{"formula": "LiYSiO4", "sg": "Fdd2", "xc": "r2SCAN", "enthalpy of formation [eV/atom]": -3.17}
{"formula": "PdI2Br2", "sg": "Pbam", "xc": "HSE06", "calculated smallest direct band-gap energy Eg,dir [eV]": 0.24}
{"formula": "Ni2ZnAl", "sg": "P4/mmm", "xc": "r2SCAN", "volume [Å^3/atom]": 11.7}
{"formula": "CsNbCl6", "sg": "P63mc", "xc": "r2SCAN+rVV10", "mass per unit volume [g cm⁻³]": 2.81, "formation energy with respect to competing phases [meV per atom]": 31, "cohesive energy [eV/atom]": 3.75}
{"formula": "Ge3As4O12", "sg": "P-43m", "xc": "PBE", "volume [Å^3/atom]": 25.3}
{"formula": "TiF2", "sg": "Amm2", "xc": "r2SCAN+U", "magnetic moment per atom [μB/atom]": 0.00}
{"formula": "KV2O4", "sg": "C2/m", "xc": "r2SCAN", "volume [Å^3/atom]": 13.4}
{"formula": "LaYFe2I", "sg": "P3m1", "xc": "PBE", "calculated VBM–CBM gap [eV]": 0.00}
{"formula": "delafossite CuInO2", "xc": "r2SCAN", "enthalpy of formation [eV/atom]": -1.33}
{"formula": "SrV2H6", "sg": "Fd-3m", "xc": "r2SCAN", "volume [Å^3/atom]": 9.8}
{"formula": "ordered K1.5Na0.5SO4", "sg": "P-3m1", "xc": "HSE06", "magnetic moment per atom [μB/atom]": 0.00}
{"formula": "Hg2Au4S3", "sg": "Ibam", "xc": "r2SCAN+rVV10", "mass per unit volume [g cm⁻³]": 10.75, "formation energy with respect to competing phases [meV per atom]": 63, "cohesive energy [eV/atom]": 2.95}
{"formula": "Co5O8", "sg": "F-43m", "xc": "r2SCAN+rVV10", "volume [Å^3/atom]": 9.6}
{"formula": "magnesite (MgCO3)", "sg": "R-3c", "xc": "r2SCAN0", "magnetic moment per atom [μB/atom]": 0.00}
{"formula": "Na4Fe5O10", "sg": "P1", "xc": "r2SCAN+U", "remark": "the magnetic order is undecided", "largest local moment [Bohr magnetons]": 3.99, "μ_0M_s [T]": 0.00, "energy of the lowest non-ferromagnetic order relative to the ferromagnetic state [meV per magnetic atom]": -1}
{"formula": "PbBr2", "sg": "P-3m1", "xc": "HSEsol", "magnetic moment per atom [μB/atom]": 0.00}
{"formula": "Cs3AuSn4", "sg": "Pmmn", "xc": "PBE", "enthalpy of formation [eV/atom]": -0.37}
{"formula": "TbNbO4", "sg": "I41/amd", "xc": "r2SCAN", "remark": "4f levels left out", "calculated VBM–CBM gap [eV]": 4.61}
{"formula": "VBeAl2", "sg": "P4/nmm", "xc": "PBE", "enthalpy of formation [eV/atom]": -0.13}
{"formula": "Cr3Re2", "sg": "I4/mmm", "xc": "PBE", "volume [Å^3/atom]": 13.0}
{"formula": "TiW2", "sg": "I4/mmm", "xc": "r2SCAN", "incompressibility [GPa]": 224}
{"formula": "NaMn2O3(OH)", "sg": "P21/m", "xc": "r2SCAN+U+rVV10", "mass per unit volume [g cm⁻³]": 4.15, "formation energy with respect to competing phases [meV per atom]": 20}
{"formula": "Gd2ScCu", "sg": "I4/mmm", "xc": "PBE", "volume [Å^3/atom]": 24.6}
{"formula": "Ge2As2Te5", "sg": "P-3m1", "xc": "r2SCAN+rVV10", "volume [Å^3/atom]": 27.7}
{"formula": "CoNiBe2", "sg": "Fm-3m", "case": "element: Ni, temperature: 1200, vacancies: 2", "xc": "PET-MAD, by classical dynamics", "remark": "an upper limit", "log10 Ni self-diffusivity (or upper limit) in MD simulations with a universal machine-learned force field at T = 1200 K and 2% Ni-site vacancy concentration [cm²/s]": -7.82}
{"formula": "Rb2NiPdF6", "sg": "I4/mmm", "xc": "HSE06", "volume [Å^3/atom]": 16.1}
{"formula": "Lu5Os3Ir8B2", "sg": "P-6m2", "xc": "r2SCAN", "enthalpy of formation [eV/atom]": -0.71}
{"formula": "Tl2LuInTe4", "sg": "I-42m", "xc": "HSE06", "magnetic moment per atom [μB/atom]": 0.00}
{"formula": "Ta6Fe7", "sg": "R-3m", "xc": "r2SCAN", "magnetic moment per atom [μB/atom]": 0.00}
{"formula": "SrBe2P2", "sg": "P-3m1", "xc": "HSE06", "calculated smallest direct band-gap energy Eg,dir [eV]": 1.76, "mass per unit volume [g cm⁻³]": 3.22}
{"formula": "SrYAu2Si2", "sg": "P-6m2", "xc": "r2SCAN", "mass per unit volume [g cm⁻³]": 7.67, "cohesive energy [eV/atom]": 4.48, "density of states at the Fermi level [per eV per atom]": 0.63}
{"formula": "Pb(OH)2", "sg": "Pnnm", "observed": "Pb(OH)2 (phase not stated): density 5.69 g/cm³", "xc": "r2SCAN+rVV10", "mass per unit volume [g cm⁻³]": 6.06, "formation energy with respect to competing phases [meV per atom]": 101, "cohesive energy [eV/atom]": 3.75}